Simulation summary

Formula, Theory, Result
potassium adatom on a free-standing trigonal-prismatic (2H) WSe2 monolayer, r2SCAN+rVV10, favoured charge state q for E_F in the middle of the gap 1 e
substrate-free 1L-GaS with one adsorbed Ga atom, HSE06, favoured charge state q for E_F in the middle of the gap 1 e; highest stable charge state 1 e; lowest stable charge state -1 e